Simulation summary

* gaseous YCp2, name: bis(cyclopentadienyl)yttrium: ωB97M-V//ωB97X-D3(BJ) (remark: spin-contaminated) contribution of yttrium 5s atomic orbitals to the molecular orbital holding the excess electron in the relaxed anion 47 %, contribution of yttrium 4d atomic orbitals to the molecular orbital holding the excess electron in the relaxed anion 35 %, contribution of carbon 2p atomic orbitals to the molecular orbital holding the excess electron in the relaxed anion 5 %, fraction of the relaxed anion's excess-electron orbital outside the occupied free-atom shells 13 %, RMS radius of the excess-electron orbital in the relaxed anion 2.6 angstrom
* gaseous YH(NHMe)2, name: hydridobis(methylamido)yttrium: ωB97M-V//ωB97X-D3(BJ) contribution of yttrium 5s atomic orbitals to the molecular orbital holding the excess electron in the relaxed anion 36 %, contribution of yttrium 4d atomic orbitals to the molecular orbital holding the excess electron in the relaxed anion 19 %, fraction of the relaxed anion's excess-electron orbital outside the occupied free-atom shells 38 %, RMS radius of the excess-electron orbital in the relaxed anion 2.8 angstrom
* gaseous YCl2(OMe), name: dichloro(methoxo)yttrium: ωB97M-V//ωB97X-D3(BJ) contribution of yttrium 5s atomic orbitals to the molecular orbital holding the excess electron in the relaxed anion 46 %, contribution of yttrium 4d atomic orbitals to the molecular orbital holding the excess electron in the relaxed anion 26 %, fraction of the relaxed anion's excess-electron orbital outside the occupied free-atom shells 25 %, RMS radius of the excess-electron orbital in the relaxed anion 2.3 angstrom
* gaseous Y(OH)2, name: dihydroxoyttrium: ωB97M-V//ωB97X-D3(BJ) contribution of yttrium 5s atomic orbitals to the molecular orbital holding the excess electron in the relaxed anion 71 %, contribution of yttrium 4d atomic orbitals to the molecular orbital holding the excess electron in the relaxed anion 9 %, fraction of the relaxed anion's excess-electron orbital outside the occupied free-atom shells 18 %, RMS radius of the excess-electron orbital in the relaxed anion 2.8 angstrom